Calculated properties

- Ba3Bi2S4Te2 (R-3m), electron carriers: r²SCAN+SOC (remark: The undoped crystal's own electrons and holes change the coefficient by 10 μV/K or more up to 10¹⁸ per cm³ at 600 K and up to 10¹⁹ at 900 K, and the second set's often at heavier doping and lower temperature too. Those values hang on the gap, and on giving electrons and holes the same relaxation time. r2SCAN usually makes a gap too narrow. HSE06 gives these bands a gap of 0.33 eV) Seebeck coefficient S at T = 600 K and doping concentration 1e+18 cm⁻³ -184 uV/K, Seebeck coefficient S at T = 600 K and doping concentration 1e+19 cm⁻³ -166 uV/K, Seebeck coefficient S at T = 600 K and doping concentration 1e+20 cm⁻³ -64 uV/K
- FeOCl-type BrNTi, hole-type charge carriers: HSE06+SOC Seebeck coefficient S at T = 600 K and doping concentration 1e+18 cm⁻³ 546 uV/K, Seebeck coefficient S at T = 600 K and doping concentration 1e+19 cm⁻³ 348 uV/K, Seebeck coefficient S at T = 600 K and doping concentration 1e+20 cm⁻³ 159 uV/K, Seebeck coefficient S at T = 600 K and doping concentration 1e+21 cm⁻³ 51 uV/K
- HfAs2 (Pnma), electrons: r²SCAN+SOC (remark: The undoped crystal's own electrons and holes change the coefficient by 10 μV/K or more up to 10²¹ per cm³ at 300 K, up to 10²¹ at 600 K and up to 10²¹ at 900 K, and the second set's often at heavier doping and lower temperature too. Those values hang on the overlap, and on giving electrons and holes the same relaxation time. r2SCAN can close a real gap) Seebeck coefficient S at T = 600 K and doping concentration 1e+18 cm⁻³ -12 uV/K, Seebeck coefficient S at T = 600 K and doping concentration 1e+19 cm⁻³ -13 uV/K, Seebeck coefficient S at T = 600 K and doping concentration 1e+20 cm⁻³ -19 uV/K, Seebeck coefficient S at T = 600 K and doping concentration 1e+21 cm⁻³ -37 uV/K
- F4Sn (I4/mmm), hole-type charge carriers: HSE06+SOC Seebeck coefficient S at T = 600 K and doping concentration 1e+18 cm⁻³ 880 uV/K, Seebeck coefficient S at T = 600 K and doping concentration 1e+19 cm⁻³ 681 uV/K, Seebeck coefficient S at T = 600 K and doping concentration 1e+20 cm⁻³ 483 uV/K, Seebeck coefficient S at T = 600 K and doping concentration 1e+21 cm⁻³ 289 uV/K
- Al2B2BaO7 (R32), electron carriers: HSE06+SOC Seebeck coefficient S at T = 600 K and doping concentration 1e+18 cm⁻³ -504 uV/K, Seebeck coefficient S at T = 600 K and doping concentration 1e+19 cm⁻³ -308 uV/K, Seebeck coefficient S at T = 600 K and doping concentration 1e+20 cm⁻³ -131 uV/K
- BaS2 (C2/c), electrons: HSE06+SOC Seebeck coefficient S at T = 600 K and doping concentration 1e+18 cm⁻³ -741 uV/K, Seebeck coefficient S at T = 600 K and doping concentration 1e+19 cm⁻³ -542 uV/K, Seebeck coefficient S at T = 600 K and doping concentration 1e+20 cm⁻³ -344 uV/K, Seebeck coefficient S at T = 600 K and doping concentration 1e+21 cm⁻³ -144 uV/K
- Na3As-type Li3P, electron carriers: r²SCAN+SOC Seebeck coefficient S at T = 600 K and doping concentration 1e+18 cm⁻³ -496 uV/K, Seebeck coefficient S at T = 600 K and doping concentration 1e+19 cm⁻³ -300 uV/K, Seebeck coefficient S at T = 600 K and doping concentration 1e+20 cm⁻³ -126 uV/K
- vacancy-ordered double perovskite Cs2PtBr6 (Fm-3m), electrons: r²SCAN+SOC Seebeck coefficient S at T = 600 K and doping concentration 1e+18 cm⁻³ -608 uV/K, Seebeck coefficient S at T = 600 K and doping concentration 1e+19 cm⁻³ -410 uV/K, Seebeck coefficient S at T = 600 K and doping concentration 1e+20 cm⁻³ -219 uV/K, Seebeck coefficient S at T = 600 K and doping concentration 1e+21 cm⁻³ -67 uV/K
- Bi2O5Sr2 (P21/m), hole-type charge carriers: HSE06+SOC Seebeck coefficient S at T = 600 K and doping concentration 1e+18 cm⁻³ 703 uV/K, Seebeck coefficient S at T = 600 K and doping concentration 1e+19 cm⁻³ 505 uV/K, Seebeck coefficient S at T = 600 K and doping concentration 1e+20 cm⁻³ 309 uV/K, Seebeck coefficient S at T = 600 K and doping concentration 1e+21 cm⁻³ 134 uV/K
- Sn3GeTe4 (R3m), electrons: HSE06+SOC Seebeck coefficient S at T = 600 K and doping concentration 1e+18 cm⁻³ -29 uV/K, Seebeck coefficient S at T = 600 K and doping concentration 1e+19 cm⁻³ -240 uV/K, Seebeck coefficient S at T = 600 K and doping concentration 1e+20 cm⁻³ -150 uV/K, Seebeck coefficient S at T = 600 K and doping concentration 1e+21 cm⁻³ -91 uV/K
- HfN2Zn (I41/amd), electron carriers: r²SCAN+SOC Seebeck coefficient S at T = 600 K and doping concentration 1e+18 cm⁻³ -528 uV/K, Seebeck coefficient S at T = 600 K and doping concentration 1e+19 cm⁻³ -332 uV/K, Seebeck coefficient S at T = 600 K and doping concentration 1e+20 cm⁻³ -151 uV/K, Seebeck coefficient S at T = 600 K and doping concentration 1e+21 cm⁻³ -44 uV/K
- F4LiSb (P213), electron carriers: r²SCAN+SOC Seebeck coefficient S at T = 600 K and doping concentration 1e+18 cm⁻³ -805 uV/K, Seebeck coefficient S at T = 600 K and doping concentration 1e+19 cm⁻³ -606 uV/K, Seebeck coefficient S at T = 600 K and doping concentration 1e+20 cm⁻³ -408 uV/K, Seebeck coefficient S at T = 600 K and doping concentration 1e+21 cm⁻³ -206 uV/K
- BaGaO5Sb (C2/c), hole-type charge carriers: r²SCAN+SOC Seebeck coefficient S at T = 600 K and doping concentration 1e+18 cm⁻³ 776 uV/K, Seebeck coefficient S at T = 600 K and doping concentration 1e+19 cm⁻³ 578 uV/K, Seebeck coefficient S at T = 600 K and doping concentration 1e+20 cm⁻³ 379 uV/K, Seebeck coefficient S at T = 600 K and doping concentration 1e+21 cm⁻³ 183 uV/K
- AsLaS (Pnma), electron carriers: r²SCAN+SOC (remark: The undoped crystal's own electrons and holes change the coefficient by 10 μV/K or more up to 10¹⁸ per cm³ at 300 K, up to 10¹⁹ at 600 K and up to 10²⁰ at 900 K, and the second set's often at heavier doping and lower temperature too. Those values hang on the gap, and on giving electrons and holes the same relaxation time. r2SCAN usually makes a gap too narrow. HSE06 gives these bands a gap of 0.11 eV) Seebeck coefficient S at T = 600 K and doping concentration 1e+18 cm⁻³ -49 uV/K, Seebeck coefficient S at T = 600 K and doping concentration 1e+19 cm⁻³ -116 uV/K, Seebeck coefficient S at T = 600 K and doping concentration 1e+20 cm⁻³ -85 uV/K
- AlGaMgSeTe3 (P1), electron carriers: HSE06+SOC Seebeck coefficient S at T = 600 K and doping concentration 1e+18 cm⁻³ -504 uV/K, Seebeck coefficient S at T = 600 K and doping concentration 1e+19 cm⁻³ -311 uV/K, Seebeck coefficient S at T = 600 K and doping concentration 1e+20 cm⁻³ -151 uV/K, Seebeck coefficient S at T = 600 K and doping concentration 1e+21 cm⁻³ -61 uV/K
- Cu2GeS3 (Imm2), hole-type charge carriers: r²SCAN+SOC (remark: The undoped crystal's own electrons and holes change the coefficient by 10 μV/K or more up to 10²⁰ per cm³ at 300 K, up to 10²⁰ at 600 K and up to 10²¹ at 900 K, and the second set's often at heavier doping and lower temperature too. Those values, of which some even have their sign reversed, hang on the overlap, and on giving electrons and holes the same relaxation time. r2SCAN can close a real gap. HSE06 gives these bands a gap of 0.65 eV) Seebeck coefficient S at T = 600 K and doping concentration 1e+18 cm⁻³ -39 uV/K, Seebeck coefficient S at T = 600 K and doping concentration 1e+19 cm⁻³ -31 uV/K, Seebeck coefficient S at T = 600 K and doping concentration 1e+20 cm⁻³ 39 uV/K, Seebeck coefficient S at T = 600 K and doping concentration 1e+21 cm⁻³ 73 uV/K
- AgBiIn4S8 (R3m), electron carriers: HSE06+SOC Seebeck coefficient S at T = 600 K and doping concentration 1e+18 cm⁻³ -369 uV/K, Seebeck coefficient S at T = 600 K and doping concentration 1e+19 cm⁻³ -185 uV/K, Seebeck coefficient S at T = 600 K and doping concentration 1e+20 cm⁻³ -56 uV/K
- NaAlH4 (I41/a), holes: r²SCAN+SOC Seebeck coefficient S at T = 600 K and doping concentration 1e+18 cm⁻³ 823 uV/K, Seebeck coefficient S at T = 600 K and doping concentration 1e+19 cm⁻³ 625 uV/K, Seebeck coefficient S at T = 600 K and doping concentration 1e+20 cm⁻³ 426 uV/K, Seebeck coefficient S at T = 600 K and doping concentration 1e+21 cm⁻³ 228 uV/K
- F2OPb2 (P42/nmc), electron carriers: HSE06+SOC Seebeck coefficient S at T = 600 K and doping concentration 1e+18 cm⁻³ -515 uV/K, Seebeck coefficient S at T = 600 K and doping concentration 1e+19 cm⁻³ -319 uV/K, Seebeck coefficient S at T = 600 K and doping concentration 1e+20 cm⁻³ -142 uV/K, Seebeck coefficient S at T = 600 K and doping concentration 1e+21 cm⁻³ -39 uV/K
- O9Sr4Ta2 (P63/m), hole-type charge carriers: r²SCAN+SOC (remark: The holes are so heavy that they may hop rather than move in bands, which the calculation assumes) Seebeck coefficient S at T = 600 K and doping concentration 1e+18 cm⁻³ 804 uV/K, Seebeck coefficient S at T = 600 K and doping concentration 1e+19 cm⁻³ 606 uV/K, Seebeck coefficient S at T = 600 K and doping concentration 1e+20 cm⁻³ 407 uV/K, Seebeck coefficient S at T = 600 K and doping concentration 1e+21 cm⁻³ 207 uV/K
- MgSmTl (P-62m), hole-type charge carriers: r²SCAN+SOC (remark: The undoped crystal's own electrons and holes change the coefficient by 10 μV/K or more up to 10²⁰ per cm³ at 300 K, up to 10²⁰ at 600 K and up to 10²¹ at 900 K, and the second set's often at heavier doping and lower temperature too. Those values, of which some even have their sign reversed, hang on the overlap, and on giving electrons and holes the same relaxation time. r2SCAN can close a real gap. In the DFT code and without spin-orbit coupling, HSE06 gives these bands no gap) Seebeck coefficient S at T = 600 K and doping concentration 1e+18 cm⁻³ -35 uV/K, Seebeck coefficient S at T = 600 K and doping concentration 1e+19 cm⁻³ -34 uV/K, Seebeck coefficient S at T = 600 K and doping concentration 1e+20 cm⁻³ -16 uV/K, Seebeck coefficient S at T = 600 K and doping concentration 1e+21 cm⁻³ 54 uV/K
- monoclinic LiO2Y, electron carriers: HSE06+SOC Seebeck coefficient S at T = 600 K and doping concentration 1e+18 cm⁻³ -492 uV/K, Seebeck coefficient S at T = 600 K and doping concentration 1e+19 cm⁻³ -297 uV/K, Seebeck coefficient S at T = 600 K and doping concentration 1e+20 cm⁻³ -123 uV/K
- tetragonal ErLiO2, electron carriers: r²SCAN+SOC Seebeck coefficient S at T = 600 K and doping concentration 1e+18 cm⁻³ -486 uV/K, Seebeck coefficient S at T = 600 K and doping concentration 1e+19 cm⁻³ -291 uV/K, Seebeck coefficient S at T = 600 K and doping concentration 1e+20 cm⁻³ -120 uV/K
- B2O4Sr (P21/c), hole-type charge carriers: HSE06+SOC (remark: The holes are so heavy that they may hop rather than move in bands, which the calculation assumes) Seebeck coefficient S at T = 600 K and doping concentration 1e+18 cm⁻³ 835 uV/K, Seebeck coefficient S at T = 600 K and doping concentration 1e+19 cm⁻³ 636 uV/K, Seebeck coefficient S at T = 600 K and doping concentration 1e+20 cm⁻³ 438 uV/K, Seebeck coefficient S at T = 600 K and doping concentration 1e+21 cm⁻³ 240 uV/K
- 6H-F3RbZn, electron carriers: HSE06+SOC Seebeck coefficient S at T = 600 K and doping concentration 1e+18 cm⁻³ -482 uV/K, Seebeck coefficient S at T = 600 K and doping concentration 1e+19 cm⁻³ -287 uV/K, Seebeck coefficient S at T = 600 K and doping concentration 1e+20 cm⁻³ -120 uV/K
- HfIn3Se8Y3 (R-3m), hole-type charge carriers: r²SCAN+SOC (remark: The undoped crystal's own electrons and holes change the coefficient by 10 μV/K or more up to 10¹⁸ per cm³ at 600 K and up to 10¹⁹ at 900 K, and the second set's often at heavier doping and lower temperature too. Those values hang on the gap, and on giving electrons and holes the same relaxation time. r2SCAN usually makes a gap too narrow. HSE06 gives these bands a gap of 0.60 eV) Seebeck coefficient S at T = 600 K and doping concentration 1e+18 cm⁻³ 228 uV/K, Seebeck coefficient S at T = 600 K and doping concentration 1e+19 cm⁻³ 224 uV/K, Seebeck coefficient S at T = 600 K and doping concentration 1e+20 cm⁻³ 82 uV/K
- Zn3In2F8 (C2/m), electrons: r²SCAN+SOC Seebeck coefficient S at T = 600 K and doping concentration 1e+18 cm⁻³ -670 uV/K, Seebeck coefficient S at T = 600 K and doping concentration 1e+19 cm⁻³ -472 uV/K, Seebeck coefficient S at T = 600 K and doping concentration 1e+20 cm⁻³ -279 uV/K, Seebeck coefficient S at T = 600 K and doping concentration 1e+21 cm⁻³ -113 uV/K
- CuHfInS4 (Imma), electron carriers: r²SCAN+SOC (remark: The undoped crystal's own electrons and holes change the coefficient by 10 μV/K or more up to 10¹⁸ per cm³ at 600 K and up to 10¹⁹ at 900 K, and the second set's often at heavier doping and lower temperature too. Those values hang on the gap, and on giving electrons and holes the same relaxation time. r2SCAN usually makes a gap too narrow. HSE06 gives these bands a gap of 1.29 eV) Seebeck coefficient S at T = 600 K and doping concentration 1e+18 cm⁻³ -421 uV/K, Seebeck coefficient S at T = 600 K and doping concentration 1e+19 cm⁻³ -275 uV/K, Seebeck coefficient S at T = 600 K and doping concentration 1e+20 cm⁻³ -122 uV/K, Seebeck coefficient S at T = 600 K and doping concentration 1e+21 cm⁻³ -56 uV/K
- AsBi2Mg6N (Fm-3m), electron carriers: r²SCAN+SOC (remark: The undoped crystal's own electrons and holes change the coefficient by 10 μV/K or more up to 10¹⁸ per cm³ at 900 K, and the second set's often at heavier doping and lower temperature too. Those values hang on the gap, and on giving electrons and holes the same relaxation time. r2SCAN usually makes a gap too narrow. HSE06 gives these bands a gap of 0.39 eV) Seebeck coefficient S at T = 600 K and doping concentration 1e+18 cm⁻³ -221 uV/K, Seebeck coefficient S at T = 600 K and doping concentration 1e+19 cm⁻³ -147 uV/K, Seebeck coefficient S at T = 600 K and doping concentration 1e+20 cm⁻³ -144 uV/K
- HgMg4S5 (R3m), electron carriers: r²SCAN+SOC Seebeck coefficient S at T = 600 K and doping concentration 1e+18 cm⁻³ -436 uV/K, Seebeck coefficient S at T = 600 K and doping concentration 1e+19 cm⁻³ -243 uV/K, Seebeck coefficient S at T = 600 K and doping concentration 1e+20 cm⁻³ -77 uV/K
- Ca2GeMg2Si (P4mm), hole-type charge carriers: r²SCAN+SOC (remark: The undoped crystal's own electrons and holes change the coefficient by 10 μV/K or more up to 10¹⁸ per cm³ at 300 K, up to 10¹⁹ at 600 K and up to 10²⁰ at 900 K, and the second set's often at heavier doping and lower temperature too. Those values hang on the gap, and on giving electrons and holes the same relaxation time. r2SCAN usually makes a gap too narrow. HSE06 gives these bands a gap of 0.45 eV) Seebeck coefficient S at T = 600 K and doping concentration 1e+18 cm⁻³ 79 uV/K, Seebeck coefficient S at T = 600 K and doping concentration 1e+19 cm⁻³ 238 uV/K, Seebeck coefficient S at T = 600 K and doping concentration 1e+20 cm⁻³ 237 uV/K, Seebeck coefficient S at T = 600 K and doping concentration 1e+21 cm⁻³ 66 uV/K
- MgIn2SnAs4 (I-42m), electrons: HSE06+SOC Seebeck coefficient S at T = 600 K and doping concentration 1e+18 cm⁻³ -243 uV/K, Seebeck coefficient S at T = 600 K and doping concentration 1e+19 cm⁻³ -94 uV/K